Simulation summary

diamond cubic Si (Fd-3m), interstitial vanadium (V, which isn't a vacancy), charge 0, spin 5/2, about Td symmetry, nucleus: Si with 4 Si at 2.31 to 2.41 Å and 1 V at 2.49 Å, 2.49 Å from the atom with the most spin, mean of 4 alike | DD-PBE0 on HSE06 geometries (remark: the ground state is unsure) | spin density integrated over the atom's Voronoi cell: 0.167 electrons